Simulation summary

Q: What does PBE give for ordered Cd0.2Hg0.8S (space group I-4m2) (under uniaxial strain of +4.5% in the [110] direction)?
A: The mean transverse strain ε_trans is -1.871 %.

Task: estimate the MACE-MPA-0 (machine-learned potential) result for SnZn3Zr4O12 (space group Im-3).
Answer: Hill shear modulus 64.47 GPa, isotropic Young's modulus in the Voigt–Reuss–Hill (VRH) scheme 172.0 GPa, elastic constant C11 295.1 GPa, elastic constant C12 111.2 GPa, elastic constant C44 50.66 GPa and Poisson's ratio from the Hill-averaged bulk and shear moduli 0.334

Task: estimate the r2SCAN result for NiAl (space group P-6m2).
Answer: DOS within ~0.2 eV of EF 0.356 states/eV per atom and average band velocity magnitude at EF 6.506 10⁵ m/s

Task: estimate the PBEsol result for Ta2O5 (space group Cmmm) (under biaxial strain of +1.6% in the (001) plane, other dimensions fixed).
Answer: lowest zone-center optical phonon frequency (negative if imaginary) -55.14 cm⁻¹

Task: estimate the PET-OMat-S+D3(BJ) (machine-learned potential) result for In2GaPAs2 (space group I-4m2).
Answer: lowest zone-center optical phonon frequency (negative if imaginary) 52.69 cm⁻¹

Q: What does LDA give for alpha-Hf (remark: without LO-TO splitting)?
A: The highest Γ-point phonon frequency is 112 cm⁻¹.

Q: What does PET-OMat-S (machine-learned potential) give for Ni3Au3Sn2 (space group Pm)?
A: The lowest zone-center optical phonon frequency (negative if imaginary) is 30.61 cm⁻¹.

Task: estimate the SevenNet-0 (machine-learned potential) result for CsRbPbCl6 (space group F-43m).
Answer: bulk modulus B0 8 GPa

Task: estimate the LDA result for C (space group Fd-3m) (+1% biaxial strain in the (001) plane).
Answer: E(ε) − E(0) 3.808 meV/atom and average of the two in-plane principal stresses (tension taken as positive) 10.94 GPa

Task: estimate the PET-OMat-S (machine-learned potential) result for Ga5AlAs3Sb3 (space group R3) (remark: without LO-TO splitting).
Answer: highest Γ-point phonon frequency 334 cm⁻¹

Task: estimate the PBE result for phenacite-type Ge3N4.
Answer: conduction-band effective mass 0.23 m0

Q: What does PBEsol give for half-Heusler MgCuBi ((110)-plane biaxial strain: +0.75%) (remark: without LO-TO splitting)?
A: The highest Γ-point phonon frequency is 196 cm⁻¹.

Task: estimate the rVV10 result for InB2N2P (space group Cm) (remark: without LO-TO splitting).
Answer: highest Γ-point phonon frequency 1146 cm⁻¹

Task: estimate the PBEsol result for Ru2Rh (space group Immm).
Answer: DOS within ~0.2 eV of EF 1.114 states/eV per atom and average band velocity magnitude at EF 4.722 10⁵ m/s

Q: What does PBE give for KO3Br (space group R3m)?
A: The reciprocal of the direction-averaged inverse hole effective mass is 1.898 m0.

Q: What does PET-OMAD-S (machine-learned potential) give for ordered In0.5Ga0.5Sb (space group P3m1) (external pressure of 3 GPa)?
A: The lowest zone-center optical phonon frequency (negative if imaginary) is 28.72 cm⁻¹.

Task: estimate the optB88-vdW result for Mn2Fe3 (space group Fmmm) (under biaxial strain of -3.6% in the (001) plane, other dimensions fixed).
Answer: DOS within ~0.2 eV of EF 1.238 states/eV per atom, spin polarisation in the vicinity of the Fermi level 31.86 % and max. atomic spin moment ms 1.921 μB

Task: estimate the r2SCAN result for K6MnO4 (space group P6_3mc) (spin-polarized, FM).
Answer: E_f -1.38 eV atom⁻¹

Task: estimate the PET-OMat-S (machine-learned potential) result for Co3PtSi4 (space group R3).
Answer: E_f -0.52 eV atom⁻¹

Task: estimate the PBEsol result for ordered GeTe0.25Se0.75 (space group R3m) (under uniaxial strain of +3.6% in the [0001] direction).
Answer: uniaxial normal stress (compression negative) 1.393 GPa

Q: What does SevenNet-l3i5 (machine-learned potential) give for Cd2HgSSe2 (space group I-4m2)?
A: The lowest zone-center optical phonon frequency (negative if imaginary) is 28.82 cm⁻¹.

Task: estimate the PBEsol result for CuPt-ordered InAlP2 (space group R3m) (at 1 GPa).
Answer: lowest zone-center optical phonon frequency (negative if imaginary) 73.49 cm⁻¹

Q: What does PBEsol give for YbHfWO6 (space group P4mm) (remark: doubtful)?
A: The mean nearest-neighbour (NN) spacing is 1.980 Å.

Q: What does PBE+D3(BJ) give for WMoS2Te2 (space group P-6m2) (external pressure of 2 GPa)?
A: The dilatation ΔV/V is -3.356 %.